DFT results

With r²SCAN, we obtain for Al1 Au6 Ge2 [C2/m] a states at the Fermi level of 0.33 per eV per atom.